We ran HSE06 ΔSCF on a Ge atom (bonded to 1 H at 1.51 Å, 1 O at 1.78 Å and 2 Ge at 2.41 to 2.42 Å; bonded to the added H; 1.0 Å into the Ge from the interface) at interstitial H (charge -1; 0.1 Å into the amorphous GeO2 from the interface) in a stack of GeO2 on Ge(001) (remark: atoms' shifts narrowly missed their lab check; one small model of the interface; includes a wider rearrangement of the stack; atoms move off their sites) and found that its XPS binding-energy shift of Ge 2p from the same atom's defect-free value is -0.85 eV.
When a nearest-neighbor S<sub>Ge</sub>–S<sub>Ge</sub> pair in Ge (germanium) (at the measured lattice, charge +2, atom: Ge with 1 S at 2.39 Å and 3 Ge at 2.43 to 2.47 Å, 2.4 Å from the defect) is calculated with r2SCAN ΔSCF (remark: such values missed their lab check; one k-point can split like atoms by about 0.3 eV), the Ge 2p core-electron binding energy shift (ΔCEBE) relative to the pristine lattice is 0.92 eV, the initial-state component of the germanium 2p XPS chemical shift, referenced to the defect-free host is 0.87 eV and the ΔE<sub>B</sub>(Ge 2p) due to final-state effects (vs. the pristine host) is 0.05 eV.